Computed values

crystal	system	functional	remark	ground-state spin multiplicity
gaseous HfOBr⁻	anion of: bromooxohafnium	ωB97M-V//ωB97X-D3(BJ)	-	1
gaseous TaF(OH)⁻	anion of: fluoro(hydroxo)tantalum	ωB97M-V//ωB97X-D3(BJ)	a ground state's spin is unsure	3
gaseous NbI2	-	ωB97M-V//PBE0-D3(BJ)	-	4
gaseous Ru(CNMe)	name: (methyl isocyanide)ruthenium	ωB97M-V//ωB97X-D3(BJ)	-	3
gaseous Ni(EtCp)⁻	anion of: (ethylcyclopentadienyl)nickel	ωB97M-V//ωB97X-D3(BJ)	a ground state's spin is unsure	3
gaseous CuH2⁻	anion of: copper dihydride	ωB97M-V//ωB97X-D3(BJ)	-	1
gaseous Co(iPr-fmd)2	iPr-fmd: N,N'-diisopropylformamidinato	ωB97M-V//PBE0-D3(BJ)	-	4
gaseous InH(NEtMe)⁻	anion of: (ethylmethylamido)hydridoindium	ωB97M-V//ωB97X-D3(BJ)	-	1
gaseous Bi(NMe2)2⁺	cation of: bis(dimethylamido)bismuth	ωB97M-V//ωB97X-D3(BJ)	-	1
gaseous Rh(OH)⁻	anion of: hydroxorhodium	ωB97M-V//ωB97X-D3(BJ)	a ground state's spin is unsure; spin-contaminated	2
gaseous Ir(acac)2⁻	anion of: bis(acetylacetonato)iridium	ωB97M-V//ωB97X-D3(BJ)	-	1
gaseous AgO⁺	cation of: silver monoxide	ωB97M-V//ωB97X-D3(BJ)	-	3